Computed values

We ran PBEsol on Ti₃Zr₂C₂N₃ in C2/m and found that its enthalpy of formation is -1.53 eV atom⁻¹.

We ran HSE06 on PtNi₆ in R3̄ (remark: doubtful: it includes the strain energy of another functional's geometry) and found that its enthalpy of formation is -0.20 eV atom⁻¹.

We ran PBEsol on Zr3NbGa2C2 in P3m1 and found that its enthalpy of formation is -0.75 eV atom⁻¹.

When Sr2CaYMg8Pt4 in Cm is calculated with r²SCAN+SOC (remark: doubtful: it includes the strain energy of another functional's geometry), the enthalpy of formation is -0.64 eV atom⁻¹.

When FeCo₃B₄ in Pm is calculated with PET-OMat-S (machine-learned potential), the enthalpy of formation is -0.37 eV atom⁻¹.

When La4BiAsSe2 in P2/m is calculated with HSE06, the enthalpy of formation is -1.88 eV atom⁻¹.

We ran PET-MAD-S 1.6 (machine-learned potential) on SrCaIr₂In₈ in Pmm2 and found that its enthalpy of formation is -0.48 eV atom⁻¹.

When DyAgPb in P63mc is calculated with PET-OMat-S (machine-learned potential), the enthalpy of formation is -0.41 eV atom⁻¹.

We ran HSE06 on Bi₆O₈S in R3̄ and found that its enthalpy of formation is -1.02 eV atom⁻¹.

We ran HSE06 on NaHgSe in C2/m and found that its enthalpy of formation is -0.69 eV atom⁻¹.

When CaRh₂Al₂ in P4/mbm is calculated with PET-MAD-S 1.6 (machine-learned potential), the enthalpy of formation is -0.85 eV atom⁻¹.

When Sc₂Zr₂Ti₃MnP₄ in Cmm2 is calculated with SevenNet-l3i5 (machine-learned potential), the enthalpy of formation is -1.01 eV atom⁻¹.

When Mg₂AgGaSe₄ in I4̄2m is calculated with r²SCAN+rVV10, the enthalpy of formation is -0.98 eV atom⁻¹.

When V2TaNb2C5 in C2/m is calculated with PBEsol, the enthalpy of formation is -0.56 eV atom⁻¹.

When AgInSn3 in C2/m is calculated with PBEsol, the enthalpy of formation is 0.03 eV atom⁻¹.

When BaGdO₃ in R3̄c is calculated with MACE-MPA-0 (machine-learned potential), the enthalpy of formation is -2.88 eV atom⁻¹.

When VPt₄Pd₂ in C2/m is calculated with PET-MAD-S 1.6 (machine-learned potential), the enthalpy of formation is -0.26 eV atom⁻¹.

We ran PBEsol on Ti₂CoZn in P4/mmm and found that its enthalpy of formation is -0.29 eV atom⁻¹.

When WCo₂Pt in I4̄m2 is calculated with PBEsol, the enthalpy of formation is -0.14 eV atom⁻¹.

We ran PBEsol on ScV₃O₆ in R3 and found that its enthalpy of formation is -2.64 eV atom⁻¹.

When Ti4AlCN2 in P63/mmc is calculated with r2SCAN, the enthalpy of formation is -1.42 eV atom⁻¹.

When Fe₄Co₃ in R3̄m is calculated with MACE-MPA-0 (machine-learned potential), the enthalpy of formation is -0.04 eV atom⁻¹.

When SrGa4O7 in C2/c is calculated with PBEsol, the enthalpy of formation is -2.14 eV atom⁻¹.

When Sc₂Hf₃N₄ in P3̄m1 is calculated with PET-OMAD-S (machine-learned potential), the enthalpy of formation is -1.87 eV atom⁻¹.

We ran r2SCAN on Ca3LaAl8 in R3m and found that its enthalpy of formation is -0.41 eV atom⁻¹.

When Sc₂BiSbO₈ in Cmmm is calculated with TM (remark: doubtful: it includes the strain energy of another functional's geometry), the enthalpy of formation is -2.29 eV atom⁻¹.

We ran MACE-MPA-0 (machine-learned potential) on LaSc₃Al₄O₁₂ in Im3̄m and found that its enthalpy of formation is -3.10 eV atom⁻¹.

We ran r2SCAN on YCo₂Ge₂ in I4/mmm and found that its enthalpy of formation is -0.56 eV atom⁻¹.

When Ni₆Pd₂Sn₃Sb in Pmm2 is calculated with r²SCAN+rVV10 (remark: doubtful: it includes the strain energy of another functional's geometry), the enthalpy of formation is -0.15 eV atom⁻¹.

When BaIr2BAs in I4mm is calculated with PET-OMAD-S (machine-learned potential), the enthalpy of formation is -0.54 eV atom⁻¹.

We ran rMS-RPBEl on La₃CrAl₃Ge₂ in P6̄2m (remark: doubtful: it includes the strain energy of another functional's geometry) and found that its enthalpy of formation is -0.59 eV atom⁻¹.

When HfTiN₂ in P3̄m1 is calculated with PET-MAD-S 1.6 (machine-learned potential), the enthalpy of formation is -1.93 eV atom⁻¹.